Computed values

- Sb12B2O21 (P1): HSE06 hybrid DFT calculated smallest direct gap 3.39 eV
- CsCuSe4 (P212121): HSE06 hybrid DFT calculated smallest direct gap 1.97 eV
- orthorhombic RhAsO (Pmn2_1, orthorhombic): DFT (PBE) calculated smallest direct gap 1.01 eV
- Pb2HgO3 (C2/c): HSE06 hybrid DFT calculated smallest direct gap 2.27 eV, calculated band gap with SOC 1.85 eV
- tetragonal Ba4H4ICl3 (P4mm, tetragonal): r2SCAN+rVV10 calculated smallest direct gap 3.45 eV
- NaMg4AlP4 (C2/m), no spin: r2SCAN meta-GGA calculated smallest direct gap 1.34 eV
- Li2ZnSnSe4 (Pc): HSE06 hybrid DFT calculated smallest direct gap 2.60 eV [experimental value: band gap = 2.0 eV (monoclinic)]
- Cs2InNbS4 (I-42m): HSE06 hybrid DFT calculated smallest direct gap 2.48 eV
- orthorhombic bismuth(III) sulfide (Pnma, orthorhombic): HSE06 hybrid DFT calculated smallest direct gap 1.87 eV
- alpha-RbN3 (I4/mcm): HSE06 hybrid DFT calculated smallest direct gap 5.60 eV
- tetragonal Hg2GeS4 (P-42m, tetragonal): r2SCAN meta-GGA calculated smallest direct gap 1.32 eV
- ferroelectric LiNbO3 (R3c): HSE06 hybrid DFT calculated smallest direct gap 5.11 eV [experimental value: smallest direct gap = 3.8 eV (single crystal, optical absorption)]
- monoclinic PbHgI4 (C2/m, monoclinic): HSE06 hybrid DFT calculated smallest direct gap 2.29 eV, calculated band gap with SOC 1.63 eV
- cubic barium aluminum tantalate (Fm-3m, cubic): HSE06 hybrid DFT calculated smallest direct gap 5.18 eV
- monoclinic Sn2SbSF5 (Pm, monoclinic): HSE06 hybrid DFT calculated smallest direct gap 2.82 eV
- YBiXe2F6 (Fm-3m): HSE06 hybrid DFT calculated smallest direct gap 6.12 eV
- Au2O(SeO3)2 (Pba2): HSE06 hybrid DFT calculated smallest direct gap 3.00 eV, calculated band gap with SOC 3.04 eV
- triclinic GaB2F7 (P1, triclinic): HSE06 hybrid DFT calculated smallest direct gap 6.84 eV
- monoclinic ordered Cs0.5Li0.5F (C2/c, monoclinic): HSE06 hybrid DFT calculated smallest direct gap 8.59 eV
- tetragonal ordered RbTa0.5Nb0.5N2 (I-4, tetragonal): HSE06 hybrid DFT calculated smallest direct gap 3.29 eV
- Ag4PbSI4 (P3m1): HSE06 hybrid DFT calculated smallest direct gap 2.05 eV
- Zn2Al3Sb3Se2 (R3m): HSE06 hybrid DFT calculated smallest direct gap 0.89 eV, calculated density 4.50 g/cm³, ΔE vs. competing phases 33 meV atom⁻¹
- monoclinic niobium dioxide chloride (P2_1/m, monoclinic): HSE06 hybrid DFT calculated smallest direct gap 4.17 eV
- ZnPtO3 (R-3): HSE06 hybrid DFT calculated smallest direct gap 3.46 eV